Crystal, Symmetry, Case, Method, Remark, Result, experiment
K3Ag3Sb2, R-3m, -, r2SCAN, -, elastic modulus C44 12.64 GPa; Poisson's ratio (Voigt–Reuss–Hill average) 0.288; polycrystalline longitudinal sound velocity 2.811 km/s; polycrystalline transverse sound velocity 1.535 km/s; Debye temperature derived from elastic moduli 162.0 K, -
strontium zinc fluoride (SrZn₂F₆), P3̄1m, "V_F[0] center, 27-atom simulation cell, with respect to the elemental phases", HSE06, doubtful: it includes the strain energy of another functional's geometry, E_form 5.77 eV, -
La₂C₂O, -, "(010) surface slab, film thickness ~9 Å, plane indexed on the ordered lattice", TM, -, work function 2.14 eV, -
Rb2AgNiF6, Fm-3m, "(110) surface, 11.9 Å film", PBEsol+DMFT, -, largest long-lived d-shell local moment in the paramagnetic state 1.808 μ_B; instantaneous d-shell moment (maximum over sites) 1.877 μ_B, -
Ag4Cu, Pmmm, -, r2SCAN, -, ΔEf 0.07 eV atom⁻¹, -
Pd₄SiP, I4₁/amd, "(110) surface plane, film 6.0 angstroms in thickness", optB88-vdW, -, theoretical band gap 0.00 eV, -
Rb₂PdCl₄F₂, C2/m, -, HSE06, -, theoretical largest gap near EF 2.653 eV; theoretical E_gap (HOMO-LUMO) 2.653 eV, -
Pd-Au-Al compound Pd₂Au₆Al, C2/m, "(110) surface plane, film 11.6 angstroms in thickness", PET-OMat-S (machine-learned potential), -, surface energy γ 1.04 J m-2, -
Sc-Mo-Al compound Sc₄MoAl₃, Fmmm, -, PET-OMAD-S (machine-learned potential), -, volume 18.6 Å^3/atom, -
Ni-Ag-In compound Ni₄Ag₃In₃, P3̄m1, "Niᵢ[0] center, 30-atom simulation cell, with respect to the elemental phases", MACE-MPA-0 (machine-learned potential), -, E_form -0.10 eV, -
Y-Pd-Zn compound YPd₆Zn₅, Cmmm, "(010) surface plane, film 12.3 angstroms in thickness", SOGGA, doubtful: it includes the strain energy of another functional's geometry, surface energy γ 1.73 J m-2, -
gallium aluminum phosphide (Ga₂Al₃P₅), Cm, -, HSE06, -, theoretical density 3.053 g cm⁻³; mean nearest-neighbour distance 2.366 angstrom; a 12.82 angstrom; unit-cell parameter b 3.865 angstrom; unit cell dimension c 9.467 angstrom; β angle of the conventional unit cell 119.5 deg, -
strontium palladium ruthenium germanide (SrPdRuGe₂), I4̄m2, "(100) surface plane, film 6.3 angstroms in thickness", HSE06, -, work function 3.73 eV, -
Sr-Au-Ag-Ga compound Sr₂Au₃AgGa₄, C222, -, LDA, -, average DOS within approximately ±0.4 eV of the Fermi level 0.452 states/eV per atom, -
Nb-Ir-Co compound NbIrCo₄, F4̄3m, -, HSE06, "doubtful: the cells may be in different spin or electronic states, so their differences needn't come from the stated change", average DOS within approximately ±0.4 eV of the Fermi level 0.451 states/eV per atom; spin polarization near the Fermi level -74.52 %, -
Fe-Co-Ga compound FeCo₅Ga₆, Immm, "(001) surface plane, film 12.0 angstroms in thickness", HISS, doubtful: it includes the strain energy of another functional's geometry, surface energy γ 2.12 J m-2, -
W-Mo compound W₅Mo, P4/mmm, "(110) surface plane, film 8.9 angstroms in thickness", r2SCAN+SOC, doubtful, average DOS within approximately ±0.2 eV of the Fermi level 0.760 states/eV per atom, -
Ca-Pt-Ag compound CaPt₄Ag, F4̄3m, "V_Pt[0] center, 24 atoms per supercell", rev-vdW-DF2, -, average DOS within approximately ±0.4 eV of the Fermi level 0.562 states/eV per atom, -
SnMoS₂Se₂, P1, "Cl_S center (site 1 of 4), site fraction 1/12", HSE06, -, average DOS within approximately ±0.4 eV of the Fermi level 0.207 states/eV per atom, -
antiperovskite Mn₄N, -, -, HSE03, -, average DOS within approximately ±0.4 eV of the Fermi level 0.585 states/eV per atom; spin polarization near the Fermi level -85.25 %; maximum spin magnetic moment on a single atom 4.189 μ_B, "ordered moment = 3.53 μB (antiperovskite, powder, for Mn, 300 K, corner site Mn(I), neutron diffraction)"
yttrium nickel copper silicide (YNiCuSi₂), I4̄m2, "(100) surface plane, film 11.8 angstroms in thickness", HSE03, doubtful: it includes the strain energy of another functional's geometry, surface energy γ 1.85 J m-2, -
Mg2Hg3SSe4, Cm, -, PBEsol, -, volume 27.1 Å^3/atom, -
Y3PdIn2Al3, P31m, "neutral H interstitial, 27-atom cell, from the pure elements", PET-OMat-S (machine-learned potential), -, E_form -0.06 eV, -
Pb2SO4F2, C2/c, "Se substituting for F, 1 in 8", PBEsol, doubtful: two programs disagree under PBEsol, maximum spin magnetic moment on a single atom 0.477 μ_B, -